Simulation summary

Crystal  Space group  Case  Method  Remark  Smallest-magnitude principal value of the ¹⁷O hyperfine tensor [MHz]  ¹⁷O principal hyperfine coupling constant (middle by magnitude) [MHz]  ¹⁷O HFC principal value Aii (greatest in magnitude) [MHz]  Core spin-polarisation contribution to A_iso(¹⁷O) [MHz]
monoclinic hafnium oxide  P2₁/c  Lu incorporated on the Hf sublattice (LuHf), charge +1, spin 1, about C1 symmetry, nucleus: O with 3 Hf at 2.05 to 2.17 Å, 3.86 Å from the atom with the most spin  HSE06  a lower, rearranged state exists  1.21  1.58  -30.9  9.13